Computed values

Q: What does HISS give for a (110) film of LaAgCu (about 8 Å thick (on the ordered crystal's own axes), with Lu for the outermost La)?
A: The work function φ is 2.9 eV.

Task: estimate the HSEsol result for a (1 1 0)-oriented surface of Sc2TiZn3 intermetallic in P4/mmm, #123 (film thickness 6.9 Å).
Answer: work function φ 4.0 eV

Task: estimate the DFT-PBEsol result for a (0 0 1)-oriented surface of tantalum molybdenum oxide Ta2MoO6 in P42/mnm, #136 (film thickness 17.0 Å).
Answer: work function φ 3.7 eV

Task: estimate the r²SCAN+rVV10 result for a (1 0 0)-oriented surface of ordered Zr0.25Ti0.75N in I4/mmm, #139 (film thickness 4.3 Å).
Answer: work function φ 2.6 eV

Task: estimate the r²SCAN+SOC result for the (110) surface of Au4Si in I-42m (15.9 Å film).
Answer: work function φ 4.5 eV

Q: What does DFT-PBEsol give for a (11-20)-oriented surface of scandium indium selenide Sc2InSe in P63/mmc, #194 (film thickness 3.6 Å)?
A: The work function φ is 3.7 eV.

Q: What does DFT-r2SCAN give for a (100)-cut slab of manganese germanide Mn5Ge (approximately 7 Å thick, with Fe on the outermost Mn sites) (remark: doubtful)?
A: The work function φ is 4.6 eV.

Q: What does TASK give for the (001) surface of Sc2Ti2Sn2N in I4/mmm (7.4 Å film)?
A: The work function φ is 3.0 eV.

Q: What does r²SCAN+rVV10+SOC give for a (10-10)-oriented surface of zirconium niobium aluminum carbide ZrNbAlC in P-3m1, #164 (film thickness 8.3 Å)?
A: The work function φ is 4.0 eV.

Task: estimate the DFT-PBEsol result for the (010) surface of Co2Ag3Al3 in Cm (5.7 Å film).
Answer: work function φ 4.3 eV

Task: estimate the mBEEF result for a (1 0 0)-oriented surface of cerium osmium silicide CeOsSi3 in I4mm, #107 (film thickness 8.3 Å).
Answer: work function φ 4.4 eV

Task: estimate the DFT (LDA) result for a sheet of W2SeTe3 in Pm (1 layer) (remark: doubtful).
Answer: work function φ 4.6 eV

Q: What does DFT-PBEsol give for a (1 0 0)-oriented surface of FeCaPN in P4/nmm, #129 (film thickness 3.6 Å)?
A: The work function φ is 3.5 eV.

Task: estimate the DFT-HSE06 result for a (101)-cut slab of NiAu2Zn3 intermetallic (ca. 9 Å thick, in the ordered crystal's own setting).
Answer: work function φ 4.3 eV

Q: What does DFT-PBEsol give for a (0001)-oriented surface of Ta2Mo3 intermetallic in R-3m, #166 (film thickness 4.6 Å)?
A: The work function φ is 3.7 eV.

Q: What does r²SCAN+D3(BJ) give for a (0 1 0)-oriented surface of tantalum molybdenum nitride TaMoN in Cm, #8 (film thickness 7.3 Å)?
A: The work function φ is 3.8 eV.

Task: estimate the DFT-r2SCAN result for a two-dimensional structure of tantalum tin platinum selenide TaSnPt2Se8 in Pm, #6 (2L).
Answer: work function φ 5.1 eV

Q: What does mBEEF give for the (010) surface of NiTi in Pnma (8.1 Å film)?
A: The work function φ is 4.4 eV.

Q: What does MS-PBEl give for a (1 0 0)-oriented surface of zirconium aluminum silicide ZrAl2Si in I4/mmm, #139 (film thickness 7.7 Å)?
A: The work function φ is 4.3 eV.

Task: estimate the r²SCAN+SOC result for a (1 1 0)-oriented surface of TaMo2 intermetallic in P4/mmm, #123 (film thickness 9.0 Å).
Answer: work function φ 4.5 eV

Task: estimate the DFT-r2SCAN result for the (010) surface of Ca6Pd5Ag in Cmmm (14.9 Å film).
Answer: work function φ 2.8 eV

Task: estimate the vdW-DF3-opt2 result for a (100) film of Pd2Au6Al (about 14 Å thick (on the ordered crystal's own axes)).
Answer: work function φ 5.3 eV

Q: What does DFT-r2SCAN give for a (11-20)-oriented surface of Co2AgCu intermetallic in R3m, #160 (film thickness 3.9 Å)?
A: The work function φ is 4.2 eV.

Q: What does DFT-r2SCAN give for a (11-20)-oriented surface of zirconium niobium chromium carbide ZrNb2CrC4 in R3m, #160 (film thickness 7.9 Å) (remark: doubtful)?
A: The work function φ is 3.6 eV.

Q: What does DFT-HSE06 give for a (0 1 0)-oriented surface of titanium molybdenum carbide Ti3MoC4 in C2/m, #12 (film thickness 6.1 Å)?
A: The work function φ is 4.1 eV.

Q: What does DFT-PBEsol give for the (001) surface of Hf4VC5 in I4/mmm (11.2 Å film)?
A: The work function φ is 4.0 eV.

Task: estimate the r²SCAN+D3(BJ)-ATM result for As substituting for Se in a sheet of ZrSeTe (on 1 of 12 sublattice sites) (remark: doubtful).
Answer: work function φ 5.4 eV

Q: What does DFT-PBEsol give for a (11-20)-oriented surface of lanthanum yttrium sulfide LaYS2 in R-3m, #166 (film thickness 3.9 Å)?
A: The work function φ is 2.6 eV.

Task: estimate the DFT-r2SCAN result for a (1 1 0)-oriented surface of Hf4MoPd3 intermetallic in P4/mmm, #123 (film thickness 6.9 Å).
Answer: work function φ 4.1 eV

Q: What does optB88-vdW give for a (1 0 0)-oriented surface of ScRhPtIn intermetallic in I-4m2, #119 (film thickness 8.5 Å)?
A: The work function φ is 4.2 eV.

Task: estimate the DFT-HSE06 result for a (1 1 0)-oriented surface of tantalum manganese germanide TaMn2Ge in Fm-3m, #225 (film thickness 8.3 Å).
Answer: work function φ 4.4 eV

Q: What does DFT-r2SCAN give for a (001) film of TiMoAl4 (about 12 Å thick ({001} on the underlying tetragonal axes), with Nb for the outermost Ti)?
A: The work function φ is 4.1 eV.